DFT-r2SCAN predicts that LaNi4Cu [P-6m2] has a crystal density of 8.51 g/cc, a signed distance to the hull of all other phases (positive above) of 2 meV atom⁻¹, a cohesive energy (E_coh) of 4.63 eV per atom and a total DOS at the Fermi energy of 0.74 per eV per atom. DFT-r2SCAN gives BaNiAs (barium nickel arsenide) [#64] a crystal density of 6.16 g/cc, a signed distance to the hull of all other phases (positive above) of -19 meV atom⁻¹ and a cohesive energy (E_coh) of 4.10 eV per atom.